DFT results

[r²SCAN] tetragonal TlPd6Sc (space group P4/mmm): absorption of a small sphere in water (400 to 700 nm) = 12 μm²/μm³, absorption of a small sphere in water (700 to 1350 nm) = 4.1 μm²/μm³
[r²SCAN] monoclinic ordered Hf0.5Zr1.5Se3 (space group C2/m): absorption of a small sphere in water (400 to 700 nm) = 21 μm²/μm³, absorption of a small sphere in water (700 to 1350 nm) = 13 μm²/μm³
[r²SCAN] tetragonal Sn3ZnMg4 (space group P4/mmm): absorption of a small sphere in water (400 to 700 nm) = 9.1 μm²/μm³, absorption of a small sphere in water (700 to 1350 nm) = 1.4 μm²/μm³
[r²SCAN+rVV10] tetragonal Bi3InAg4Sr2 (space group P-4m2): absorption of a small sphere in water (400 to 700 nm) = 17 μm²/μm³, absorption of a small sphere in water (700 to 1350 nm) = 8.6 μm²/μm³
[r²SCAN+rVV10] rhombohedral Y4P3 (space group R-3m): absorption of a small sphere in water (400 to 700 nm) = 16 μm²/μm³, absorption of a small sphere in water (700 to 1350 nm) = 9.5 μm²/μm³
[r²SCAN] hexagonal AuTi6Sb2 (space group P-62m): absorption of a small sphere in water (400 to 700 nm) = 14 μm²/μm³, absorption of a small sphere in water (700 to 1350 nm) = 4.2 μm²/μm³
[r²SCAN] Li3PrBi2 (space group P-3m1): absorption of a small sphere in water (400 to 700 nm) = 11 μm²/μm³, absorption of a small sphere in water (700 to 1350 nm) = 2.8 μm²/μm³
[r²SCAN] tetragonal Al4Au3Cu4 (space group I4/mmm): absorption of a small sphere in water (400 to 700 nm) = 16 μm²/μm³, absorption of a small sphere in water (700 to 1350 nm) = 3.3 μm²/μm³
[r²SCAN] hexagonal MnScB4 (space group P6/mmm): absorption of a small sphere in water (400 to 700 nm) = 17 μm²/μm³, absorption of a small sphere in water (700 to 1350 nm) = 6.5 μm²/μm³
[r²SCAN] hexagonal Pt2Zr6P (space group P-62m): absorption of a small sphere in water (400 to 700 nm) = 18 μm²/μm³, absorption of a small sphere in water (700 to 1350 nm) = 4.4 μm²/μm³
[r²SCAN] orthorhombic Ag6ScCa5 (space group Cmmm): absorption of a small sphere in water (400 to 700 nm) = 46 μm²/μm³, absorption of a small sphere in water (700 to 1350 nm) = 8.0 μm²/μm³
[r²SCAN] Mg5Pt4Ge (space group P4/mmm): absorption of a small sphere in water (400 to 700 nm) = 19 μm²/μm³, absorption of a small sphere in water (700 to 1350 nm) = 2.4 μm²/μm³